DFT results

amorphous SiO2 with 4.1 OH per nm², loss peak (mostly the O-H stretch of OH bonded to Si; the higher in wavenumber of 2 such) in the infrared difference spectrum (after less before, reacting groups only, field normal to the surface, 20 cm-1 line width) of the step O-H* + Si2Cl6 → O-Si(SiCl3)Cl2* + HCl (SiCl3 = trichlorosilyl), 1.5 nm² cell / r²SCAN+rVV10 (remark: not checked against measurements; one small patch, and a learned potential made the glass; the product may have lower forms) / integrated IR intensity of a single line as high as the loss peak, per cell: 60 km/mol
a-InGaZnO<sub>4</sub> cooled at a rate of 270 × 10¹² K/s, Ga atom (bonded to 5 O; 3.63 Å from the defect) at an O vacancy holding one H (charge +1; as H on metal; the missing O was bonded to 1 In and 3 Zn; nearest metals Zn at 1.9 Å, Zn at 1.9 Å, Zn at 2.3 Å, In at 2.4 Å and Ga at 3.6 Å) / r2SCAN meta-GGA (remark: such values missed their lab check; a learned potential made the glass) / quadrupole interaction constant C_Q of the ⁷¹Ga nucleus: -19.5 MHz / η (EFG): 0.77